DFT results

* 4H-SiC, P_Si, 4H polytype, quasicubic silicon site, +1 charge state, defect density 1 × 10²⁰ cm⁻³, without phonon-electron scattering, orientational average: PBEsol (partly with r2SCAN force constants) + T-matrix and Boltzmann transport (remark: the same calculation in r2SCAN missed its lab check on dopants that give free carriers; the defect's scattering is probably a little low) phononic thermal conductivity k_ph at 200 K 857 W/m-K, phononic thermal conductivity k_ph at 400 K 261 W/m-K, phononic thermal conductivity k_ph at 600 K 152 W/m-K
* wurtzite GaN, gallium vacancies, -3 charge state, 1 × 10²⁰ defects per cm³, excluding scattering by free carriers, isotropic average: HSE06 (partly with r2SCAN force constants) + T-matrix and Boltzmann transport (remark: the same calculation in r2SCAN missed its lab check on dopants that give free carriers; the defect's scattering is probably a little low; a lower structure may have been missed; this charge state may not be the stable one) phononic thermal conductivity k_ph at 200 K 130 W/m-K, phononic thermal conductivity k_ph at 400 K 73.8 W/m-K, phononic thermal conductivity k_ph at 600 K 54.3 W/m-K
* diamond (C), As_C, defects of charge +1 at 1 × 10²⁰ cm⁻³, no scattering by free electrons or holes: r2SCAN + T-matrix and Boltzmann transport (remark: this method missed its lab check on dopants that give free carriers) phononic thermal conductivity k_ph at 200 K 932 W/m-K, phononic thermal conductivity k_ph at 400 K 518 W/m-K, phononic thermal conductivity k_ph at 600 K 447 W/m-K
* ZnInGaO4 in R3m, N on O's site, ordered model, (3 Ga + 1 Zn)-coordinated O site, charge -1, no free-carrier scattering, 1e20 defects/cm³, averaged over directions: r2SCAN + T-matrix and Boltzmann transport (remark: this method missed its lab check on dopants that give free carriers; the defect's scattering is probably a little low; the real, disordered material conducts heat much less well) phononic thermal conductivity k_ph at 200 K 41.1 W/m-K, phononic thermal conductivity k_ph at 400 K 16.8 W/m-K, phononic thermal conductivity k_ph at 600 K 10.6 W/m-K
* alpha-Al2O3 in R-3c, #167, Au_Al, q = -2, Au relaxed off-site, no electron–phonon scattering, defect density 1e20 cm⁻³, isotropic average: HSE06 (partly with r2SCAN force constants) + T-matrix and Boltzmann transport (remark: the same calculation in r2SCAN missed its lab check on dopants that give free carriers; the defect's scattering is probably a little low) phononic thermal conductivity k_ph at 200 K 33.5 W/m-K, phononic thermal conductivity k_ph at 400 K 18.3 W/m-K, phononic thermal conductivity k_ph at 600 K 13.0 W/m-K
* β-Si3N4, Nb_Si, +1 charge state, 1 × 10²⁰ defects per cm³, excluding scattering by free carriers, isotropic average: HSE06 (partly with r2SCAN force constants) + T-matrix and Boltzmann transport (remark: the same calculation in r2SCAN missed its lab check on dopants that give free carriers; the defect's scattering is probably a little low; may not be converged in the phonon mesh; this method makes the pure crystal's conductivity far too high) phononic thermal conductivity k_ph at 200 K 104 W/m-K, phononic thermal conductivity k_ph at 400 K 61.7 W/m-K, phononic thermal conductivity k_ph at 600 K 45.2 W/m-K